GGA-PBEsol predicts that the (110) surface of TiRu2Si (Fm-3m) (10.5 Å film) has an E_surf of 2.8 J m-2.

HSEsol gives the (110) surface plane of Sc4TiIr5 (P4/mmm) (4.4 Å thick film) (remark: doubtful: it includes the strain energy of another functional's geometry) an E_surf of 2.1 J m-2.

GGA-PBEsol gives the (110) surface plane of CaV3O8 (C2/m) (4.7 Å thick film) an E_surf of 0.4 J m-2.

GGA-PBEsol gives the (10-10) surface of SrNiSi2 (R-3m) (4.5 Å film) an E_surf of 1.2 J m-2.

r2SCAN meta-GGA gives the (001) surface plane of Au2Pd3Sn2 (C2/m) (19.6 Å thick film) an E_surf of 0.9 J m-2.

r2SCAN meta-GGA gives the (110) surface plane of UAu2Al2 (Cmme) (4.3 Å thick film) (remark: not the ground state; doubtful: this method may have relaxed the cell to another structure than the given one) an E_surf of 1.3 J m-2.

DFT-LDA gives the (100) surface plane of Ca2MgPd2 (Immm) (10.8 Å thick film) (remark: doubtful: it includes the strain energy of another functional's geometry) an E_surf of 1.1 J m-2.

HISS predicts that the (001) surface plane of CrAl2 (I4_1/amd) (11.5 Å thick film) (remark: doubtful: it includes the strain energy of another functional's geometry) has an E_surf of 1.1 J m-2.

vdW-DF gives the (100) surface plane of V4W5 (I4/mmm) (9.2 Å thick film) (remark: doubtful: it includes the strain energy of another functional's geometry) an E_surf of 3.3 J m-2.

HISS predicts that the (010) surface plane of ZrMoGe (Pnma) (3.5 Å thick film) (remark: doubtful: it includes the strain energy of another functional's geometry) has an E_surf of 2.3 J m-2.

HSE03 predicts that the (11-20) surface of BaSrPt (P3m1) (8.8 Å film) (remark: doubtful: it includes the strain energy of another functional's geometry) has an E_surf of 0.5 J m-2.

HSE12 predicts that the (100) surface of LaPdAuSn2 (P4/nmm) (9.2 Å film) (remark: doubtful: it includes the strain energy of another functional's geometry) has an E_surf of 1.0 J m-2.

r2SCAN+SOC gives the (110) surface plane of Ta3TiVC5 (I4mm) (8.7 Å thick film) (remark: doubtful: it includes the strain energy of another functional's geometry) an E_surf of 1.6 J m-2.

rev-vdW-DF2 gives the (100) surface plane of Nb2RhCo2 (P4/mbm) (13.5 Å thick film) (remark: doubtful: it includes the strain energy of another functional's geometry) an E_surf of 3.0 J m-2.

r2SCAN meta-GGA predicts that the (110) surface plane of In3Se4 (C2/m) (7.6 Å thick film) has an E_surf of 0.2 J m-2.

EAM (force field) predicts that the (10-10) surface of CoPtCu4 (P-3m1) (9.0 Å film) has an E_surf of 2.0 J m-2.